Simulation summary

Experimentally, Bi2Pd (froodite, C2/m) has a density of 11.5 g/cm³ (synthetic, measured). With r2SCAN meta-GGA, we obtain for Bi$_2$Pd (space group Pnnm) a density of 10.86 g/cm³, an energy above competing phases of 14 meV/atom, a cohesive energy of 3.09 eV/atom and a states at Fermi level of 0.42 per eV per atom.

In experiments on CrLiS2 (P-3m1), the density is 3.26 g/cm³ (ordered NiAs type, X-ray density, X-ray diffraction). Calculations on CrLiS$_2$ (space group P$\bar{3}$m1) with r2SCAN+rVV10 yield a density of 3.30 g/cm³, an energy above competing phases of -81 meV/atom and a cohesive energy of 4.19 eV/atom.

With r2SCAN+rVV10, we obtain for wurtzite-stannite CdGeLi$_2$S$_4$ a density of 3.24 g/cm³, an energy above competing phases of -30 meV/atom and a cohesive energy of 3.61 eV/atom.

Calculations on LiFeF4 (space group Cmmm) with r2SCAN+U yield a density of 3.55 g/cm³ and an energy above competing phases of 15 meV/atom.

With DFT (PBE), we obtain for BrEuGd$_2$O$_4$ (space group P4/mmm) a density of 6.91 g/cm³, an energy above competing phases of 99 meV/atom and a cohesive energy of 5.88 eV/atom.

With r2SCAN meta-GGA, we obtain for HfPV (space group Pnma) a density of 9.71 g/cm³, an energy above competing phases of -146 meV/atom, a cohesive energy of 5.98 eV/atom and a states at Fermi level of 0.42 per eV per atom.

Calculations on MgTh2N3I (space group P-3m1) with r2SCAN+rVV10 yield a density of 7.95 g/cm³, an energy above competing phases of 116 meV/atom and a cohesive energy of 5.97 eV/atom.

Calculations on Co$_2$Mn$_2$S$_5$Zn (space group P3m1) with r2SCAN+rVV10 yield a density of 3.89 g/cm³, an energy above competing phases of 30 meV/atom and a cohesive energy of 4.20 eV/atom.

Calculations on As$_3$Fe$_4$GeLi$_2$ (space group P4mm) with r2SCAN meta-GGA yield a density of 4.71 g/cm³, an energy above competing phases of 174 meV/atom, a cohesive energy of 3.59 eV/atom and a states at Fermi level of 0.36 per eV per atom.

With r2SCAN+U, we obtain for Cl$_5$CrRb$_2$ (space group P4/mmm) a density of 2.74 g/cm³ and an energy above competing phases of 27 meV/atom.

In the lab, (Na2O)0.25(B2O3)0.75 (alloy, amorphous) shows a density of 2.266 g/cm³ (annealed glass, batch composition, Archimedes in kerosene). With r2SCAN+rVV10, we obtain for NaB3O5 (space group Pccn) (no spin) a density of 2.63 g/cm³ and a cohesive energy of 6.36 eV/atom.

With r2SCAN meta-GGA, we obtain for CrNi$_2$O$_6$Ti (space group R3) a density of 5.37 g/cm³, an energy above competing phases of 22 meV/atom and a cohesive energy of 5.56 eV/atom.